DFT results

With r2SCAN, we obtain for CrPd$_{2}$Ag [No. 123] an enthalpy of formation of -0.1 eV atom⁻¹.

With r2SCAN, we obtain for Ti$_{4}$Pt$_{5}$Zn [No. 123] an enthalpy of formation of -0.9 eV atom⁻¹.

Calculations on SrMg$_{2}$AuGa [No. 107] with r2SCAN yield an enthalpy of formation of -0.5 eV atom⁻¹.

With r2SCAN, we obtain for Y$_{2}$Au$_{6}$Si$_{3}$ [No. 189] an enthalpy of formation of -0.6 eV atom⁻¹.